Compound; Case; Theory; Hf–F separation for the bond that undergoes scission in the reaction [Å]; Hf-F Mayer bond order (bond broken by the reaction); B–H separation for the bond that undergoes scission in the reaction [Å]; B-H Mayer bond order (bond broken by the reaction); Hf–H distance (bond formed in the reaction) [Å]; Hf-H MBO (bond formed on reaction)
precursor complex in the gas-phase ligand metathesis of HfHF3 with BH3 giving HfH2F2 and BH2F; in the singlet electronic state; ωB97X-D3(BJ); 1.90; 1.03; 1.25; 0.69; 2.15; 0.27